Calculated properties

Crystal, System, Functional, Remark, Result
gaseous CoCp(CO)(NMe3)⁺, cation of: carbonyl(cyclopentadienyl)(trimethylamine)cobalt, ωB97M-V//ωB97X-D3(BJ), -, multiplicity of the most stable spin state 2
gaseous Cr(C6H6), name: (benzene)chromium, ωB97M-V//ωB97X-D3(BJ), -, multiplicity of the most stable spin state 7
gaseous Rh(SiClF2)Cl2, -, ωB97M-V//ωB97X-D3(BJ), -, lowest-energy spin multiplicity 3
gaseous W(OH)Br4, -, ωB97M-V//ωB97X-D3(BJ), -, lowest-energy spin multiplicity 2
gaseous Sc(CH3C(O)CHC(CH2)O)(acac)2, acac: acetylacetonate, ωB97M-V//ωB97X-D3(BJ), -, lowest-energy spin multiplicity 2
gaseous MnCp(C2Me2)(CO)⁻, anion of: (2-butyne)(carbonyl)(cyclopentadienyl)manganese, ωB97M-V//ωB97X-D3(BJ), a ground state's spin is unsure; spin-contaminated, multiplicity of the most stable spin state 4
gaseous V(NH2NH)Cl3, -, ωB97M-V//ωB97X-D3(BJ), -, lowest-energy spin multiplicity 2
gaseous Cu(dmae)2⁻, "rearranged, anion of: bis(2-dimethylaminoethoxo)copper", ωB97M-V//ωB97X-D3(BJ), -, multiplicity of the most stable spin state 1